Compound & Case & Functional & Remark & ALD process window, max. temperature (50–400 °C scanned) [°C] \\
\hline
thermal ALD of Ru on Ru(0001) from Ru(EtCp)(dmpd), then O2, then CH3OH & doses: 10 Pa for 2 s then 100 Pa for 10 s then 100 Pa for 10 s, with 5 s purges, dmpd: 2,4-dimethylpentadienyl & a mean-field microkinetic model on optB88-vdW//rev-vdW-DF2 (worse than guessing on published processes) & this model missed its lab check; the model has no sink for the precursor's carbon, so any that stays limits growth; no sign that the precursor is stable & 400 \\
Ir thermal ALD (Ir(EtCp)(COD)/purge/O$_{2}$/purge) on Ir(111) & doses: 10 Pa for 2 s then 100 Pa for 10 s, with 5 s purges, cod: 1,5-cyclooctadiene & a mean-field microkinetic model on r²SCAN+rVV10//rev-vdW-DF2 (worse than guessing on published processes) & this model missed its lab check; the model has no sink for the precursor's carbon, so any that stays limits growth; no sign that the precursor is stable & 400 \\
thermal ALD cycle [RhCl(CO)$_{2}$]2/purge/O$_{2}$/purge for Rh growth on Rh(111) & doses: 10 Pa for 2 s then 100 Pa for 10 s, with 5 s purges & a mean-field microkinetic model on rev-vdW-DF2 (worse than guessing on published processes) & this model missed its lab check; the model has no sink for the precursor's carbon, so any that stays limits growth; no sign that the precursor is stable; the film may be impure; by-products leave only because the model's crowding weakens their binding; near this end, may be a numerical spike; near this end, a gap in growth may be false, as a full layer can jam in the model; near this end, growth may be false, as it's under a layer whose volatility is assumed & 250 \\